DFT results

OSG (SiCOH) with two methyl groups per three Si atoms (modeled as Si₂₇C₁₈O₄₅H₅₄), reaction Si-O + HBr → Si-Br + H-O of one molecule with one Si-O bond, representative site, bond length 1.62 Å, first shell of attacked Si: 3 O + 1 C, first shell of leaving O: 2 Si at 150° to the bond, transition-state value / r2SCAN+rVV10 (remark: the glass is a bond-switching model) / distance of the departing oxygen atom from the attacked silicon atom: 2.23 Å / internuclear distance r between the attacked silicon and the bromine of the attacking molecule: 2.37 Å / internuclear distance r from the transferred H to the Br of the attacking molecule: 2.63 Å / separation between the departing oxygen and the hydrogen being transferred: 0.97 Å
a-SiO₂ (normal density, bond-switching model), reaction Si-O + H2O → Si-OH + H-O of one molecule with one Si-O bond, product state for one 1.63 Å Si–O bond chosen for a low-energy transition state, attacked Si bonded to 4 O, leaving O bonded to 2 Si with a bond angle of 130° / r2SCAN+rVV10 (remark: the glass is a bond-switching model) / distance of the departing oxygen atom from the attacked silicon atom: 2.75 Å / internuclear distance r between the attacked silicon and the oxygen of the attacking molecule: 1.63 Å / internuclear distance r from the transferred H to the O of the attacking molecule: 1.75 Å / separation between the departing oxygen and the hydrogen being transferred: 0.98 Å